Calculated properties

Task: estimate the rev-vdW-DF2 result for a two-dimensional (2D) nanosheet of ordered SnS0.5Se0.5 (No. 26) (3-layer-thick film).
Answer: mean electron effective mass 0.17 electron masses

Task: estimate the revTPSS result for Sn2SiHfO8 (No. 47).
Answer: calculated band gap 1.81 eV

Q: What does HSE06@PBE give for the (010) facet of Au2O3 (gold(III) oxide) (No. 43) (9.6 Å thick film)?
A: The ionization potential is 7.48 eV.

Task: estimate the HSE06@PBE result for In2AlP2As(100) (No. 44) (8.3 Å thick film).
Answer: electron affinity 3.64 eV